Computed values

Q: What does HSE06 on r²SCAN geometries give for an In atom (bonded to 5 O; 3.58 Å from the defect) at an O vacancy (charge 0; the missing O was bonded to 1 In and 2 Ga; nearest metals Ga at 1.5 Å, Ga at 1.6 Å, In at 2.3 Å, Zn at 2.9 Å and Zn at 2.9 Å) in a-In–Ga–Zn–O with cation ratio In:Ga:Zn = 1:2:1 (remark: such values missed their lab check, which had only other elements; a learned potential made the glass)?
A: The C_Q (e²qQ/h) of ¹¹⁵In is 292 MHz.

Q: What does HSE06 on r²SCAN geometries give for an In atom (bonded to 5 O; to 6 O without the defect; 2.38 Å from the defect) at an O vacancy (charge +2; the missing O was bonded to 2 In and 2 Zn; nearest metals Zn at 2.1 Å, In at 2.4 Å, Zn at 2.5 Å, In at 2.7 Å and In at 3.2 Å) in amorphous In-Zn-O with In:Zn = 2:1 (remark: such values missed their lab check, which had only other elements; a learned potential made the glass)?
A: The C_Q (e²qQ/h) of ¹¹⁵In is -308 MHz.

Task: estimate the DFT-r2SCAN result for an In atom (bonded to 5 O and 1 H; to 6 O without the defect; 2.19 Å from the defect) at an O vacancy holding one H (charge +1; as H on metal; the missing O was bonded to 3 In; nearest metals In at 2.1 Å, In at 2.3 Å, In at 2.5 Å, In at 3.1 Å and In at 3.2 Å) in amorphous In-Ga-Zn oxide (In:Ga:Zn = 4:1:1) (remark: such values missed their lab check, which had only other elements; a learned potential made the glass).
Answer: C_Q (e²qQ/h) of ¹¹⁵In -392 MHz and η (EFG) 0.35

Q: What does LAK on r²SCAN geometries give for an In atom (bonded to 6 O; 2.86 Å from the defect) at interstitial H (charge -1; as a hydroxyl; nearest metals Ga at 2.3 Å, In at 2.3 Å, In at 2.6 Å, In at 2.9 Å and Ga at 2.9 Å) in a-In–Ga–Zn–O with cation ratio In:Ga:Zn = 3:2:1 (remark: such values missed their lab check, which had only other elements; a learned potential made the glass; it may ionize in a larger cell; metals trap two of the electrons, and in HSE06 such forms are almost never as stable as charge +1)?
A: The C_Q (e²qQ/h) of ¹¹⁵In is 212 MHz.

Q: What does HSE06 on r²SCAN geometries give for an In atom (bonded to 5 O at 2.05 to 2.18 Å) in a-In–Ga–Zn–O with cation ratio In:Ga:Zn = 2:1:3 (sample 7, generated by quenching, no defect introduced) (remark: such values missed their lab check, which had only other elements; a learned potential made the glass)?
A: The C_Q (e²qQ/h) of ¹¹⁵In is 167 MHz.

Q: What does DFT-r2SCAN give for an In atom (bonded to 6 O; 2.78 Å from the defect) at an O vacancy (charge +2; the missing O was bonded to 1 In, 1 Ga and 2 Zn; nearest metals Ga at 1.9 Å, Zn at 2.3 Å, Zn at 2.3 Å, In at 2.8 Å and Zn at 3.4 Å) in a-In–Ga–Zn–O with cation ratio In:Ga:Zn = 1:3:2 (remark: such values missed their lab check, which had only other elements; a learned potential made the glass)?
A: The C_Q (e²qQ/h) of ¹¹⁵In is 270 MHz and the η (EFG) is 0.47.

Q: What does DFT-r2SCAN give for an In atom (bonded to 6 O at 2.10 to 2.22 Å) in amorphous In-Ga-O with In:Ga = 1:2 (sample 6, generated by quenching, no defect introduced) (remark: such values missed their lab check, which had only other elements; a learned potential made the glass)?
A: The C_Q (e²qQ/h) of ¹¹⁵In is 127 MHz and the η (EFG) is 0.62.

Task: estimate the LAK on r²SCAN geometries result for an In atom (bonded to 5 O; 3.76 Å from the defect) at an O vacancy (charge 0; the missing O was bonded to 1 In and 3 Zn; nearest metals In at 1.5 Å, Zn at 1.9 Å, Zn at 2.2 Å, Zn at 2.9 Å and Zn at 3.3 Å) in amorphous In-Zn-O with In:Zn = 1:1 (remark: such values missed their lab check, which had only other elements; a learned potential made the glass).
Answer: C_Q (e²qQ/h) of ¹¹⁵In 171 MHz

Task: estimate the HSE06 on r²SCAN geometries result for an In atom (bonded to 6 O; 2.78 Å from the defect) at interstitial H (charge -1; as a hydroxyl; nearest metals In at 2.6 Å, In at 2.7 Å, In at 2.8 Å, In at 3.5 Å and In at 3.6 Å) in am-In$_2$O$_3$ (remark: such values missed their lab check, which had only other elements; a learned potential made the glass; the structure isn't a minimum in HSE06; it may ionize in a larger cell; metals trap two of the electrons, and in HSE06 such forms are almost never as stable as charge +1; includes a lasting rearrangement of the glass).
Answer: C_Q (e²qQ/h) of ¹¹⁵In 265 MHz

Task: estimate the HSE06 on r²SCAN geometries result for an In atom (bonded to 5 O; 3.97 Å from the defect) at an O vacancy (charge +2; the missing O was bonded to 1 In and 2 Ga; nearest metals In at 1.8 Å, Ga at 2.2 Å, Ga at 2.5 Å, In at 3.2 Å and Ga at 3.5 Å) in a-In–Ga–Zn–O with cation ratio In:Ga:Zn = 1:4:1 (remark: such values missed their lab check, which had only other elements; a learned potential made the glass; includes a lasting rearrangement of the glass).
Answer: C_Q (e²qQ/h) of ¹¹⁵In 141 MHz

Task: estimate the LAK on r²SCAN geometries result for an In atom (bonded to 6 O; 3.01 Å from the defect) at interstitial H (charge +1; as a hydroxyl; nearest metals Ga at 2.3 Å, In at 2.4 Å, Ga at 2.6 Å, In at 3.0 Å and In at 3.4 Å) in amorphous In-Ga oxide (In:Ga = 2:1) (remark: such values missed their lab check, which had only other elements; a learned potential made the glass).
Answer: C_Q (e²qQ/h) of ¹¹⁵In -204 MHz

Task: estimate the DFT-r2SCAN result for an In atom (bonded to 5 O; to 6 O without the defect; 2.38 Å from the defect) at an O vacancy holding one H (charge +1; as H on metal; the missing O was bonded to 1 In and 3 Zn; nearest metals Zn at 2.0 Å, Zn at 2.1 Å, In at 2.4 Å, Zn at 2.8 Å and Zn at 3.4 Å) in amorphous In-Zn-O with In:Zn = 1:3 (remark: such values missed their lab check, which had only other elements; a learned potential made the glass).
Answer: C_Q (e²qQ/h) of ¹¹⁵In -324 MHz and η (EFG) 0.69

Task: estimate the LAK on r²SCAN geometries result for an In atom (bonded to 5 O; 2.93 Å from the defect) at interstitial H (charge -1; as a hydroxyl; nearest metals Ga at 2.5 Å, In at 2.7 Å, In at 2.9 Å, In at 2.9 Å and In at 2.9 Å) in a-In–Ga–Zn–O with cation ratio In:Ga:Zn = 10:1:1 (remark: such values missed their lab check, which had only other elements; a learned potential made the glass; metals trap two of the electrons, and in HSE06 such forms are almost never as stable as charge +1).
Answer: C_Q (e²qQ/h) of ¹¹⁵In 321 MHz

Q: What does LAK on r²SCAN geometries give for an In atom (with a share of the trapped electrons; neighbours O at 2.06, 2.07, 2.23 and 2.27 Å; nearest metal In at 2.66 Å; 2.91 Å from the defect) at interstitial H (charge -1; as a hydroxyl; nearest metals Zn at 2.4 Å, Zn at 2.5 Å, In at 2.9 Å, Zn at 3.0 Å and In at 3.1 Å) in amorphous In-Zn-O with In:Zn = 1:2 (remark: such values missed their lab check, which had only other elements; a learned potential made the glass; it may ionize in a larger cell; metals trap two of the electrons, and in HSE06 such forms are almost never as stable as charge +1; includes a lasting rearrangement of the glass; the sign means little, as η is near 1)?
A: The C_Q (e²qQ/h) of ¹¹⁵In is -336 MHz and the η (EFG) is 0.91.

Q: What does LAK on r²SCAN geometries give for an In atom (bonded to 6 O; 3.44 Å from the defect) at interstitial H (charge +1; as a hydroxyl; nearest metals Ga at 2.4 Å, Ga at 2.6 Å, Ga at 2.9 Å, Ga at 2.9 Å and In at 3.1 Å) in amorphous In-Ga-O with In:Ga = 1:5 (remark: such values missed their lab check, which had only other elements; a learned potential made the glass; includes a lasting rearrangement of the glass)?
A: The C_Q (e²qQ/h) of ¹¹⁵In is -150 MHz.

Task: estimate the HSE06 on r²SCAN geometries result for an In atom (bonded to 6 O and 1 H; to 5 O without the defect; 2.39 Å from the defect) at an O vacancy with one H 4.2 Å away (charge -1; as H on metal; the missing O was bonded to 2 In and 1 Zn; the metals nearest to the vacant site are In at 1.6 Å, In at 1.8 Å, Zn at 2.2 Å, Zn at 2.6 Å and In at 3.4 Å) in amorphous InGaZnO4 of low density (5.24 g/cm³) (remark: such values missed their lab check, which had only other elements; a learned potential made the glass; metals trap two of the electrons, and in HSE06 such forms are almost never as stable as charge +1).
Answer: C_Q (e²qQ/h) of ¹¹⁵In -243 MHz